Simulation summary

Task: estimate the r²SCAN+D3(BJ) result for lanthanum lutetium oxide (No. 187).
Answer: V/N 19.8 Å3/atom

Task: estimate the HSE06 result for YSbO3 (No. 160) (at 1.5 GPa).
Answer: theoretical band-gap energy 4.74 eV

Task: estimate the HSE06 result for In2Al2PAs3 (Cm).
Answer: ΔE_f -0.49 eV per atom

Task: estimate the PET-OMat-S (machine-learned potential) result for Sc2ZrN3 (P-3m1) (remark: without LO-TO splitting).
Answer: highest-frequency Γ mode without LO–TO splitting 557 cm⁻¹

Task: estimate the r²SCAN result for Sr2MgBN3 (P4/mmm) (remark: without LO-TO splitting).
Answer: highest-frequency Γ mode without LO–TO splitting 1764 cm⁻¹

Task: estimate the PBEsol result for LaY2NO2 (No. 164).
Answer: intrinsic resistivity at 300 K 20.7 uOhm cm

Task: estimate the WC result for NaO2F2 (No. 12).
Answer: V/N 12.8 Å3/atom

Task: estimate the LDA result for ordered Zn0.75Cd0.25S0.25Se0.75 (No. 160).
Answer: theoretical band-gap energy 0.00 eV

Q: What does TASK give for AgScSe2 (No. 122) (remark: doubtful)?
A: The hole effective mass m_h* harmonically averaged over directions is 1.530 m0.

Task: estimate the r²SCAN result for potassium pentafluoroaluminate (No. 123) (remark: without LO-TO splitting).
Answer: highest-frequency Γ mode without LO–TO splitting 638 cm⁻¹

Task: estimate the MACE-MPA-0 (machine-learned potential) result for KBi2NbO6 (No. 12) (remark: without LO-TO splitting).
Answer: highest-frequency Γ mode without LO–TO splitting 802 cm⁻¹

Q: What does HSE06 give for Ti3TaAl2C2 (P3m1) (on the lattice of Ti3TaIn2C2)?
A: The theoretical band-gap energy is 0.00 eV.